ωB97M-V//ωB97X-D3(BJ) run on H atom loss from gaseous NH2 to form NH (remark: not checked against measurements) finished: dissociation energy at 0 K = 3.96 eV